compound, case, theory, remark, "spacing of the (q/q−1) and (q+1/q) charge transition levels, U_eff = ε(q/q−1) − ε(q+1/q), at q = +1 [eV]", "spacing of the (q/q−1) and (q+1/q) charge transition levels, U_eff = ε(q/q−1) − ε(q+1/q), at q = 0 [eV]", "spacing of the (q/q−1) and (q+1/q) charge transition levels, U_eff = ε(q/q−1) − ε(q+1/q), at q = -1 [eV]"
a Si vacancy near the interface of SiO2 on the polar faces of 4H-SiC (model 4), "6.4 Å into the 4H-SiC from interface 2, the C face, (000-1), of 4H-SiC against SiO2, at a site bonded to 4 C", HSE06, one site in one model; the defect moves or rebonds away from this site; a broken-symmetry spin state; this method missed its lab check, 0.74, 0.17, 0.30